First-principles data

## GaP [#216], cleavage along the (110) plane, cleaved between atomic layers 1.93 Å apart, each surface terminated by both Ga and P
HSE06 on r2SCAN geometries results
remark: not checked against measurements
work of cleavage into two relaxed (1×1) surfaces: 1.722 J m-2

## regular Ga atom (as a self-trapping site) near the interface of amorphous HfO2 on amorphous InGaZnO4, 6.4 Å into the amorphous InGaZnO4 from interface 1, at a site bonded to 4 O, Fermi level at the VBM of amorphous InGaZnO4
r²SCAN results
remark: one site in one model; not checked against measurements
formation energy from the neutral site as built, charge 0: 0.00 eV

## Σ41 (540)[001] symmetric tilt grain boundary in bcc W
r²SCAN results
remark: not checked against measurements
ideal work of separation referenced to relaxed pristine surfaces: 5.55 J m-2
bulk work of separation W_sep for the same planes as the GB: 7.50 J m-2

## gaseous SiCl2(NEt2)⁺, singlet, cation of: dichloro(diethylamido)silicon
ωB97X-D3(BJ) results
Si Hirshfeld charge: 0.59 e
Hirshfeld partial charge on each chlorine atom: 0.07 e
Hirshfeld charge on the NEt2 ligand: 0.26 e

## HfO2, tetragonal, S.G. P42/nmc, in-plane lattice fixed to the polar phase's (101) plane at -2% biaxial strain, most stable orientation of this phase
r2SCAN+rVV10 results
effective number of nearest neighbors of Hf: 6.6
average first-shell bond length of Hf: 2.124 Å
effective number of nearest neighbors of O: 3.3
average first-shell bond length of O: 2.124 Å

## reaction Ru(cod)(CO)3* → Ru(cyclo[CCH2CH2CHCHCH2CH2CH])(CO)3* + H* on Ru(0001), cod: 1,5-cyclooctadiene
harmonic transition-state theory on r2SCAN+rVV10//rev-vdW-DF2 results
remark: the same calculation in rev-vdW-DF2 missed its lab check on barriers
log₁₀ of the surface reaction probability per collision from the gas phase at 300 °C: 0.0

## bare Cu(111) surface, Cl atom (bonded to Ta, and to Cu of the surface; one of 4 alike) of intact adsorbed TaCl5, adsorption density 1.14 nm⁻²
PBEsol ΔSCF on r2SCAN+rVV10 geometries results
remark: its lab check passed, but had no case like this
Cl 2p3/2 core-level binding energy (CLBE, Fermi-level reference, aligned to one measured peak): 198.76 eV

## otherwise H-saturated Si(110), reaction GeH3* + H* → GeH2* + H2(g) (elimination from an adsorbed fragment; the group's H leaves with the other site's H) at two bonded surface atoms (Si-GeH3 and Si-H), periodic surface cell, 1.25 nm²
RPBE//r2SCAN+rVV10 results
remark: not checked against measurements; may be too high, as the path was followed without spin
E_act: 2.19 eV
overall energy barrier including desorption (largest rise from any state to a later one): 2.19 eV

## Sn on S's site in free-standing monolayer 1T-HfS2
r2SCAN+rVV10 results
remark: the carrier is lower when delocalised; such values missed their lab check
(−/2−) CTL above the VBM: 2.23 eV
(−/2−) CTL below the CBM: -0.60 eV
vacuum-aligned ε(-1/-2): -4.48 eV

## Ir(111) with 1.0 Cl per nm² on its terrace, etch step *Ir + *Cl → IrCl(g) (the Ir is an adatom, and takes Cl from the terrace), 1.02 nm² cell
RPBE//r2SCAN+rVV10 results
remark: not checked against measurements; its electronic state is in doubt
ΔE to the adsorbed final state, prior to desorption: -0.51 eV
reaction energy to the adsorbed product in its most stable configuration found: -1.43 eV

## a-Si4O5N2, reaction Si-N + HF → Si-F + H-N of one molecule with one Si-N bond, mean from a sample of 3 typical bonds
r2SCAN+rVV10 results
remark: barely checked against measurements; a learned potential made the glass; probably about 0.2 eV too low, to judge by coupled cluster on molecules; at some sites the attacked bond doesn't fully break; at some sites a higher saddle may lie on the way
barrier height ΔE‡ relative to the infinitely separated molecule and glass: 0.87 eV
transition-state energy above the molecule's lowest state beside the bond: 1.39 eV

## monoclinic ZrO2 [P21/c], vacancy of O next to a vacancy of Zr, charge -1, spin 1/2, on the O site with 3 Zr at a mean 2.09 Å, about C1 symmetry, nucleus: O with 2 Zr at 2.15 to 2.22 Å, with the most spin
DD-PBE0 on HSE06 geometries results
remark: this charge is never the stable one
¹⁷O isotropic hyperfine coupling constant: -39.7 MHz
electron–nuclear dipolar coupling constant T for ¹⁷O (A∥ = A_iso + 2T): -128 MHz
quadrupolar coupling constant χ of oxygen-17: -15.2 MHz
net spin within the atom's Voronoi cell: 0.882 electrons

## amorphous InGaZnO4, Ga atom (neighbours O at 1.84, 1.84 and 1.87 Å; nearest metal Zn at 2.85 Å; 1.67 Å from the defect) with the most spin in its sphere at an O vacancy (charge +1; the missing O was bonded to 1 In, 1 Ga and 1 Zn; nearest metals Ga at 1.7 Å, Zn at 2.1 Å, In at 2.2 Å, Zn at 2.8 Å and Zn at 3.0 Å)
LAK on r2SCAN geometries results
remark: a learned potential made the glass; this form is never the stable one in HSE06
local s spin magnetization inside the PAW sphere: 0.087 electrons
p spin population ρp inside the atom's PAW sphere: 0.104 electrons
d-orbital spin population in the atom's PAW sphere: 0.006 electrons

## orthorhombic Pca2_1 ZrO2 with Y and Ti on 6.25% and 3.12% of the cation sites and compensating V_O on 1.56% of the O sites, no applied stress, random alloy modelled by one Zr29Y2TiO63 SQS, single-domain, axis convention: 1 the longest axis, 3 parallel to P on the fluorite-referenced branch
r²SCAN results
remark: not checked against measurements
piezoelectric coefficient e31: -2.41 C m⁻²
piezoelectric coefficient e32: -2.09 C m⁻²
piezoelectric coefficient e15: -0.28 C m⁻²
piezoelectric coefficient e24: 0.73 C m⁻²

## amorphous Si3N4 with 4.3 NH2 and 4.3 NH per nm², acetic acid adsorbed, 1.16 nm² cell
transition-state theory on ωB97M-V//r2SCAN+rVV10 results
remark: not checked against measurements; one patch of a glass that a learned potential made; the slab has a lower form
Arrhenius parameter Ea of molecular desorption at 250 °C: 0.87 eV
lg(k_des/s⁻¹), molecular desorption, T = 150 °C: 7.8
lg(k_des/s⁻¹), molecular desorption, T = 250 °C: 9.8
lg(k_des/s⁻¹), molecular desorption, T = 350 °C: 11.1
lg(k_des/s⁻¹), molecular desorption, T = 450 °C: 12.1

## reaction W((CH3)3CN)2(N(CH3)2)* → W((CH3)3CN)2* + N(CH3)2* on Si-terminated tetragonal WSi2(112)
harmonic transition-state theory on rev-vdW-DF2 results
remark: this method missed its lab check on barriers; the barrier may be too low, as DFT didn't follow the whole path
log₁₀ of the forward rate constant kf (s⁻¹) at 200 °C: 10.7
log₁₀ of the forward rate constant kf (s⁻¹) at 300 °C: 11.2
log₁₀ of the forward rate constant kf (s⁻¹) at 400 °C: 11.6
log10 of the reverse rate constant in s⁻¹ at 300 °C, per site at unit coverages: 3.9

## substitutional CO on the Se site in a freestanding 2H-MoSe2 monolayer
r2SCAN+rVV10 results
equilibrium charge state at midgap: 0.00 e

## AlN(0001) covered by 3/4 ML NH2 + 1/4 ML NH3 at Al atop sites, band of the Al-N stretch of NH2 bonded to Al (mixed with the motion of the slab's own bonds; the higher in wavenumber of 2 such; one mode per cell), supercell cross-section 1.0 nm²
r2SCAN+rVV10 results
remark: the slab has an unscreened polarization field; less sure, as it couples to atoms that were held
relative contribution of the named vibration to the band: 49 %

## a-SiO2 with 4.1 Si-CH3 groups/nm², etch step (*O)3Si(CH3) + HF(g) → (*O)2SiF(CH3) + *OH (HF breaking the Si-O back bond), at the Si atom initially coordinated to three O at 1.61, 1.64 and 1.66 Å and one C at 1.84 Å, breaking the 1.66 Å bond, 1.45 nm² supercell
transition-state theory on HSE06-D3(BJ)//r2SCAN+rVV10 with a CCSD(T) cluster correction results
remark: r2SCAN+rVV10 missed its lab check on barriers; may include the release of crowding strain; one patch of a glass that a learned potential made; one site of one small amorphous model
log10 reaction rate (s⁻¹ per free site, from gas, 1 Torr, 25 °C): -14.8
log10 reaction rate (s⁻¹ per free site, from gas, 1 Torr, 250 °C): -7.3
log10 reaction rate (s⁻¹ per free site, from gas, 1 Torr, 600 °C): -3.3
log₁₀[k(25 °C)/s⁻¹] for reaction from the adsorbed complex: -10.8
log₁₀[k(250 °C)/s⁻¹] for reaction from the adsorbed complex: -1.1
log₁₀[k(600 °C)/s⁻¹] for reaction from the adsorbed complex: 4.1

## an O vacancy with added S near the interface of amorphous Al2O3 on amorphous In3GaZn2O8, 0.4 Å into the amorphous Al2O3 from interface 1
TASK results
remark: one site in one model; shallow levels aren't counted; the passivant doesn't stay bonded at the defect; its depth differs with its charge
stable charge state q at EF = EV (amorphous In3GaZn2O8): 4 e
stable charge state with the Fermi level at the conduction band minimum of a-In3GaZn2O8: 0.00 e

## bixbyite In2O3 [#206], Ti(In)–V(In) center, most stable configuration of each charge state
HSE results
remark: not checked against measurements
change in defect formation energy at -1.5% volumetric strain under hydrostatic deformation, charge state -2, Fermi level at the VBM: -30 meV
change in defect formation energy at +1.5% volumetric strain under hydrostatic deformation, charge state -2, Fermi level at the VBM: 9 meV
formation energy shift for q = -2 at EF = EV under -2% in-plane biaxial strain on (001), energetically preferred orientation: -243 meV
formation energy shift for q = -2 at EF = EV under +2% in-plane biaxial strain on (001), energetically preferred orientation: -196 meV
ΔE_form (-1% strain, uniaxial stress ∥ [110], q = -2, EF at VBM, most stable orientation): -58 meV
ΔE_form (+1% strain, uniaxial stress ∥ [110], q = -2, EF at VBM, most stable orientation): -37 meV

## reaction acac* + HI* → Hacac* + I* on Co(0001), Hacac: acetylacetone (enol), acac: acetylacetonate
harmonic transition-state theory on rev-vdW-DF2 results
remark: this method missed its lab check on barriers; no saddle, as the path falls straight to the products
log10 of the forward rate constant in site⁻¹ s⁻¹ at 200 °C and unit coverages: 11.7
log10 of the forward rate constant in site⁻¹ s⁻¹ at 300 °C and unit coverages: 11.8
log10 of the forward rate constant in site⁻¹ s⁻¹ at 400 °C and unit coverages: 11.9
log10 of the reverse rate constant in s⁻¹ at 300 °C, per site at unit coverages: 1.2

## gaseous ZrCl2(NH2)2, name: diamidodichlorozirconium
binary-encounter-Bethe (BEB) theory on Hartree-Fock orbitals with an ωB97M-V threshold results
remark: not checked against measurements; Hartree-Fock's electronic state may differ from DFT's
total ionization cross section at an incident electron energy of 70 eV: 15.0 Å²
total ionization cross section at an incident electron energy of 100 eV: 14.6 Å²
total ionization cross section at an incident electron energy of 200 eV: 11.6 Å²
total ionization cross section at an incident electron energy of 500 eV: 6.82 Å²
total ionization cross section at an incident electron energy of 1000 eV: 4.13 Å²

## S substituting for Ti at the coincidence interface of C54 TiSi2(001) with bcc Ta(110), one solute atom every 1.18 nm², tantalum strained 1.6% and 0.2% to fit a 6:15 ratio of surface cells at 10.7° rotation, in the setting with a shortest and c longest
r²SCAN results
remark: not checked against measurements; an idealized interface, with no sites tried inside the Ta; the conductor would break within itself first
free-surface segregation energy from a substitutional site in bulk TiSi2 (negative if bound) (solute on the Ta fracture surface): -6.78 eV